Calculated properties

GGA-PBEsol predicts that HfTiN in P3m1 has a density of states N(E) averaged over approximately EF ± 0.4 eV of 0.775 states/eV per atom. r²SCAN gives a neutral Mo monovacancy (V_Mo) in Ti3Mo2Co in P4/mmm (24-atom host supercell) an average outward displacement of the defect's nearest neighbors of -0.004 Å and a largest atomic shift in the host crystal of 0.054 Å. HSE gives the (111) facet of Ba2IrO6 in Fm-3m (14.0-Å-thick slab) (remark: doubtful: it includes the strain energy of another functional's geometry) a surface energy per unit area of 0.25 J m-2. r²SCAN predicts that Heusler MgNi2In has a density of states N(E) averaged over approximately EF ± 0.4 eV of 0.581 states/eV per atom. r²SCAN predicts that the (110) surface of Y2V2O7 in C2/m (16.0 Å film) has a nearest-neighbor distance averaged over all atoms of 1.852 Å, a height difference between the highest and lowest nuclei in the film of 15.14 Å and a closest atom–atom distance of 1.693 Å. HSE predicts that a neutral Zn-on-La antisite defect (Zn_La) in La2AgZn4Ge3 in P-4m2 (pure-element reservoirs, 30-atom supercell) (remark: doubtful: it includes the strain energy of another functional's geometry) has a defect formation enthalpy ΔHf of 3.64 eV. HSE03 gives the (001) facet of Pd2Al in Pnma (15.6-Å-thick slab) (remark: doubtful: it includes the strain energy of another functional's geometry) a surface energy per unit area of 1.70 J m-2. r²SCAN gives a neutral Pb-on-S antisite defect (Pb_S) (site 4 of 4) in PbSnS2 in C2/m (48-atom host supercell) an average outward displacement of the defect's nearest neighbors of 0.089 Å and a largest atomic shift in the host crystal of 0.287 Å. GGA-PBEsol gives Sr5Tl3 in Fmmm a density of states N(E) averaged over approximately EF ± 0.4 eV of 1.118 states/eV per atom. LDA (VWN) predicts that Hf2ZrPt3Al3 in Amm2 (remark: doubtful: the cells may differ in a second way, such as a distortion that only some of them made, so their differences needn't come from the stated change) has a density of states N(E) averaged over approximately EF ± 0.4 eV of 0.607 states/eV per atom. GGA-PBEsol predicts that YPtSi2 in P2_1/m has a density of states N(E) averaged over approximately EF ± 0.4 eV of 0.326 states/eV per atom. MACE-MPA-0 (machine-learned potential) predicts that a neutral Ta-on-W antisite defect (Ta_W) (14-fold site) in HfTa5W6 in C2/m (pure-element reservoirs, 24-atom supercell) has a defect formation enthalpy ΔHf of 0.25 eV. LDA predicts that a sheet of ε-InSe in P-6m2 (2 layers) has a VBM depth below vacuum of 5.75 eV. HSE gives As replacing Sn (As_Sn) in Ca2Pt2Sn in C2/m (substituted fraction x = 1/6) a density of states N(E) averaged over approximately EF ± 0.4 eV of 0.334 states/eV per atom. r²SCAN predicts that the (100) facet of LaPd6Te2 in I4mm (4.1-Å-thick slab) has a vacuum work function of 4.00 eV. r²SCAN predicts that Rh substituting for W in SrWO4 in C2/c (1 in 4) has a lattice parameter a of 7.662 Å, a b lattice parameter of 12.00 Å, a c-axis length of 5.418 Å, a mean dopant-site bond length (CN = 4) of 1.788 Å and a per-atom volume change ΔV/V0 of 0.060 %. BLYP gives TaAlF5 in C2/m (remark: doubtful: the cells may differ in a second way, such as a distortion that only some of them made, so their differences needn't come from the stated change) a density of states N(E) averaged over approximately EF ± 0.4 eV of 0.921 states/eV per atom. GGA-PBEsol predicts that Cs2NbI6 in Fm-3m has an atomic volume of 40.6 A^3/atom. GGA-PBEsol predicts that MgGa2SeSTe2 in P1 has an atomic volume of 27.4 A^3/atom. PET-MAD-S 1.6 (machine-learned potential) gives ZrPtSi in P6_3mc a B0 of 172 GPa. r2SCAN+rVV10 predicts that Bi replacing Si (Bi_Si) in sillimanite (Al2SiO5) (substituted fraction x = 1/4) has a total spin moment per cell of 1 μB and a max. atomic spin moment ms of 0.379 μB. GGA-PBEsol gives Sb substituting for S (site 3 of 4) in Cd6ZnS4Se3 in R3m (1 in 12) (remark: doubtful: it relaxed to a cell whose proportions differ from the given one's by over 8%) a total spin moment per cell of 0.750 μB and a max. atomic spin moment ms of 0.199 μB. GFN1-xTB (tight binding) predicts that Bi substituting for W (site 2 of 2) in NbW2MoS8 in Pmm2 (1 in 4) (remark: doubtful: it relaxed to a cell whose proportions differ from the given one's by over 8%) has a density of states N(E) averaged over approximately EF ± 0.4 eV of 0.530 states/eV per atom. optB88-vdW predicts that a neutral Se monovacancy (V_Se) (next to 3 Hf) in HfTaS2Se2 in P3m1 (pure-element reservoirs, 24-atom supercell) (remark: doubtful: it includes the strain energy of another functional's geometry) has a defect formation enthalpy ΔHf of 3.60 eV.